DFT results

| formula | space group | system | method | remark | calculated band gap [eV] |
|---|---|---|---|---|---|
| Sc4Pd2NiZn | R-3m | (11-20) surface, 4.6 Å film | DFT-HSE06 | - | 0.00 |
| (110) Nb1 Pd1 Ti1 Zn1 surface | No. 99 | 4.0 Å film | HISS+SOC | - | 0.00 |
| (110) half-Heusler ZrIrAs surface | - | 4.3 Å film | DFT-r2SCAN | doubtful: the gap is so narrow that the bands may be crossed or inverted | 0.04 |
| Ga2SiTe | I-42d | - | TASK | - | 1.61 |
| Pd2AgSn | Fm-3m | - | HSE12 | - | 0.00 |
| HfTi4C5 | C2/m | - | DFT-HSE06 | - | 0.00 |
| NiGaO3 | R-3 | - | DFT (LDA) | - | 0.00 |
| (010) Co1 Ni1 Si2 Ti2 surface | No. 26 | 6.9 Å film | DFT-HSE06 | - | 0.00 |
| Al1 In2 Se3 | No. 1 | nanosheet, 1 layer | GW (G0W0 from r2SCAN) | - | 3.69 |
| Mo2 Si6 Ta1 | No. 12 | - | DFT-PBEsol | - | 0.00 |
| (010) Al1 Ga1 S3 surface | No. 62 | 7.1 Å film | DFT-HSE06 | - | 3.81 |
| Hf3TiMo2C4N2 | C2 | - | DFT-HSE06 | - | 0.00 |
| Hf3PtS8 | P2/m | sheet, 1 layer | HSE12 | - | 2.31 |
| (0001) Al4 Cu1 Ir2 surface | No. 166 | 13.3 Å film | DFT-PBEsol | - | 0.00 |
| B1 Pt2 | No. 58 | - | DFT-HSE06 | - | 0.00 |
| Lu4 O1 S3 Te3 | No. 5 | - | DFT-HSE06 | - | 1.72 |